First-principles data

At the DFT (PBEsol) level, SnSiO$_4$ (110) in No. 20 (5.1 Å film) shows a surface energy of 0.38 J/m2. According to PBE+D3(BJ), BiSb$_5$Te$_5$Se in No. 156 has an energy relative to the composition-weighted average of Bi$_6$Te$_5$Se and Sb$_6$Te$_5$Se in their P3m1 forms of 14.25 meV per atom. At the HSEsol level, Bi2O2Se in I4/mmm shows a calculated minimum direct band gap of 1.991 eV. According to revTPSS, bulk Janus 3R-MoSSe has a calculated minimum direct band gap of 1.647 eV. At the MS2 level, Cd$_{12}$S$_{10}$TeSe in No. 1 shows an average electron effective mass of 0.14 m0. At the DFT (PBEsol) level, Sc$_2$AlGaO$_6$ in No. 146 shows an energy relative to the composition-weighted average of ScAlO$_3$ and ScGaO$_3$ in their R3c forms of 4.477 meV per atom. According to DFT (PBEsol), the (010) surface of M'-YTaO4 in P2/c (16.6 Å film) (remark: doubtful: it includes the strain energy of another functional's geometry) has a surface energy of 0.84 J/m2. According to r2SCAN meta-GGA, the (10-10) surface of AcN in P63mc (3.7 Å film) has a mean nearest-neighbour (NN) spacing of 2.407 angstrom, a separation of the film's two opposite outermost atomic planes of 1.534 angstrom and a minimum atomic pair distance r$_{min}$ of 2.407 angstrom.